Q: What does transition-state theory on rev-vdW-DF2//r²SCAN+rVV10 (no better than guessing on published processes) give for the initial uptake of HfCl4 after the inhibitor ethanol (100 Pa; a full layer wherever it stays) on TiSi2(001) (C54, bare) vs. SiO2 (amorphous, 4.1 OH/nm²) (precursor at 10 Pa) (remark: this method missed its lab check on sticking probabilities; first steps on ideal surfaces, not a film's selectivity; one patch of a glass that a learned potential made; the limits are for a further step that takes 1 s or no time; the slab has a lower form; this approach missed its lab check on selectivity; uptake on TiSi2(001) is rough)?
A: The lower end of the estimated range of log10 of the TiSi2(001) versus SiO2 uptake-rate ratio at 150 °C is -21.9, the lower end of the estimated range of log10 of the TiSi2(001) versus SiO2 uptake-rate ratio at 250 °C is -20.7, the lower end of the estimated range of log10 of the TiSi2(001) versus SiO2 uptake-rate ratio at 350 °C is -19.5, the upper limit of log10 of the uptake rate on TiSi2(001) over that on SiO2 at 150 °C is -10.1, the upper limit of log10 of the uptake rate on TiSi2(001) over that on SiO2 at 250 °C is -8.6 and the upper limit of log10 of the uptake rate on TiSi2(001) over that on SiO2 at 350 °C is -7.3.